Calculations on Ge in fcc Au: grain-boundary diffusion, Σ9 (221)[1-10] symmetric tilt with RPBE (remark: the same calculation in r2SCAN missed its lab check) yield an energy of substitutional Ge relative to the lowest-energy Ge configuration there of 0.00 eV, a relative energy of the substitutional Ge–vacancy pair on Au sites, referenced to the most stable Ge state there of 0.18 eV and a relative energy of the Ge interstitial or interstitialcy, referenced to the most stable Ge state there of 0.20 eV.
With r2SCAN meta-GGA, we obtain for Ge diffusion within the Σ5 symmetric tilt grain boundary with (310) boundary plane and [001] tilt axis in fcc Cu (remark: this method missed its lab check) an energy of substitutional Ge relative to the lowest-energy Ge configuration there of 0.00 eV, a relative energy of the substitutional Ge–vacancy pair on Cu sites, referenced to the most stable Ge state there of 0.55 eV and a relative energy of the Ge interstitial or interstitialcy, referenced to the most stable Ge state there of 0.33 eV.
With DFT (PBEsol), we obtain for Ge in fcc Al: grain-boundary diffusion, Σ9 (221)[1-10] symmetric tilt (remark: the same calculation in r2SCAN missed its lab check) an energy of substitutional Ge relative to the lowest-energy Ge configuration there of 0.00 eV, a relative energy of the substitutional Ge–vacancy pair on Al sites, referenced to the most stable Ge state there of 0.50 eV and a relative energy of the Ge interstitial or interstitialcy, referenced to the most stable Ge state there of 0.44 eV.